Computed values

With PBEsol, we obtain for wurtzite HgSe a lowest optical phonon at the zone centre (negative if imaginary) of 20.34 cm⁻¹.

With MACE-MPA-0 (machine-learned potential), we obtain for GeBiSbTe4 [I-4m2] a lowest optical phonon at the zone centre (negative if imaginary) of -85.77 cm⁻¹.

With PET-OMAD-S (machine-learned potential), we obtain for In2GaAlSb4 [Pm] a lowest optical phonon at the zone centre (negative if imaginary) of 36.98 cm⁻¹.

Calculations on Pb3Si [No. 160] with PBE yield a lowest optical phonon at the zone centre (negative if imaginary) of 21.46 cm⁻¹.